Cd₆BeCoCr₁₆S₃₂ [P3m1, No. 156] by HSE06 hybrid DFT (remark: the magnetic order is undecided) => magnetic moment per atom 0.8 μB per atom
AlB2-type ScB₂ by r2SCAN meta-GGA => magnetic moment per atom 0.0 μB per atom
Cu2HgO3 [C2/c] by r2SCAN meta-GGA => magnetic moment per atom 0.0 μB per atom
MgTa₂N₄ [P6₃mc, No. 186] by r2SCAN meta-GGA => magnetic moment per atom 0.0 μB per atom
CoNi₄AsTe₂ [R-3m, No. 166] by r2SCAN meta-GGA => magnetic moment per atom 0.0 μB per atom
BaNi2C2 [Cmmm] by r2SCAN meta-GGA => magnetic moment per atom 0.0 μB per atom
Mg₃WP₄ [P1, No. 1] by r2SCAN+rVV10 => magnetic moment per atom 0.0 μB per atom
BaZrO₂ [P4/mmm, No. 123] by r2SCAN meta-GGA => magnetic moment per atom 0.0 μB per atom
Cu4OI2 [C2] by r2SCAN+rVV10 => magnetic moment per atom 0.0 μB per atom
Ra₃Fe₄O₉ [Im-3, No. 204] by r2SCAN+U => magnetic moment per atom 0.2 μB per atom
ScWAs3 [Cm] by r2SCAN+rVV10 (remark: the magnetic order is undecided) => magnetic moment per atom 0.0 μB per atom
Ti₄CuO₂ [Cmcm, No. 63] by r2SCAN meta-GGA => magnetic moment per atom 0.0 μB per atom